Calculated properties

At the r²SCAN molecular dynamics level, a recoiling C atom in SiC (P63mc) (4H polytype, on one of the polytype's inequivalent sites, bonded to 4 Si, 192-atom cell at 0 K, kicked about 3° off [0001], 68° from pointing at a bonded neighbour, on a line that passes 0.2 Å from the Si atom 3.1 Å ahead, one trajectory after a recoil of 97.2 eV) shows a PE at 269.82 fs, referenced to the perfect lattice of 40.69 eV and a PE at 405.03 fs, referenced to the perfect lattice of 32.99 eV.